Calculated properties

the aqueous conversion of [Zn(NO3)(H2O)5]⁺ (octahedral, singlet, ligand bound by 1 O) to [Zn(NO3)(H2O)4]⁺ (octahedral, singlet, ligand bound by 2 O), balanced by liquid water; ligand, in any protonation state: nitrate / LC-ωPBE-D3(BJ)/SMD//B3LYP-D4 with no outer waters (remark: not checked against measurements) / change in standard Gibbs free energy at 25 °C: -8.0 kJ/mol
aqueous conversion of [WO2F(OH)2(H2O)]⁻ (distorted octahedral, singlet) to [WO3F]⁻ (tetrahedral, singlet), any H2O consumed or released counted as liquid water / PBE0-D3(BJ)/SMD//B3LYP-D4 with no outer waters (remark: not checked against measurements) / change in standard Gibbs free energy at 25 °C: -5.7 kJ/mol
the aqueous conversion of [Fe(C3H7NO2)(OH)(H2O)4]²⁺ (octahedral, sextet, ligand bound by 1 carboxyl O, protonated at amine N) to [Fe(C3H7NO2)(OH)(H2O)3]²⁺ (octahedral, sextet, ligand bound by 2 carboxyl O, protonated at amine N), balanced by liquid water; ligand, in any protonation state: L-alaninate / PBE0-D3(BJ)/SMD//B3LYP-D4 with no outer waters (remark: not checked against measurements) / change in standard Gibbs free energy at 25 °C: 9.1 kJ/mol
aqueous conversion of [WF5(H2O)] (octahedral, doublet) to [WF5(H2O)2] (pentagonal bipyramidal, doublet), any H2O consumed or released counted as liquid water / PBE0-D3(BJ)/SMD//B3LYP-D4 with no outer waters (remark: not checked against measurements) / change in standard Gibbs free energy at 25 °C: 29.3 kJ/mol
the aqueous conversion of [TaF4(OH)2]⁻ (octahedral, singlet) to [TaOF4(H2O)]⁻ (octahedral, singlet), balanced by liquid water / LC-ωPBE-D3(BJ)/SMD//B3LYP-D4 with no outer waters (remark: not checked against measurements) / change in standard Gibbs free energy at 25 °C: 14.0 kJ/mol
aqueous conversion of [Hg(C3H4N2)(OH)(H2O)]⁺ (T-shaped, singlet, ligand bound by 1 ring N, protonated at ring N) to [Hg(C3H4N2)(OH)]⁺ (linear, singlet, ligand bound by 1 ring N, protonated at ring N), balanced by liquid water; ligand, in any protonation state: imidazole / ωB97M-V/SMD//B3LYP-D4 with no outer waters (remark: not checked against measurements) / change in standard Gibbs free energy at 25 °C: -3.3 kJ/mol
aqueous conversion of [SbF(OH)2(H2O)] (seesaw, singlet) to [SbF(OH)2] (trigonal pyramidal, singlet), any H2O consumed or released counted as liquid water / PBE0-D3(BJ)/SMD//B3LYP-D4 with no outer waters (remark: not checked against measurements) / change in standard Gibbs free energy at 25 °C: -8.3 kJ/mol
the aqueous conversion of [ReO2(O2)(OH)(H2O)] (roughly octahedral, singlet, ligand bound by 2 O) to [ReO3(HO2)(H2O)] (trigonal bipyramidal, singlet, ligand bound by 1 O, protonated at O), balanced by liquid water; ligand, in any protonation state: peroxide / r2SCAN-D4/SMD//B3LYP-D4 with no outer waters (remark: not checked against measurements) / change in standard Gibbs free energy at 25 °C: 9.0 kJ/mol